DSH predicts that CdCu2SiS2Se2 [#42] has a computed band-gap energy of 2.37 eV.
PBEsol+DMFT gives the Mn-Ti-Nb-Au compound MnTiNbAu [#99] a computed band-gap energy of 0.00 eV.
DFT-HSE06 predicts that the lanthanum silver antimonide LaAgSb [#109] has a computed band-gap energy of 0.00 eV.
optB86b-vdW gives the thallium copper hafnium selenide TlCuHfSe3 [#63] a computed band-gap energy of 0.37 eV.
In experiments on unstrained Mo (Im-3m), the band gap is 0 eV (a metal, no gap). DFT-HSE06 predicts that molybdenum (-1% axial strain in the [110] direction) has a computed band-gap energy of 0.00 eV.
DFT-HSE06 predicts that the Pt-Cu-Ga compound Pt3Cu2Ga [#10] has a computed band-gap energy of 0.00 eV.
DFT-r2SCAN predicts that the Ca-Pd-Ag compound CaPdAg4 [#216] ((111) plane strained biaxially by +1%) has a computed band-gap energy of 0.00 eV.
HSE12s predicts that VHf2MoC4 [Pmmm] has a computed band-gap energy of 0.00 eV.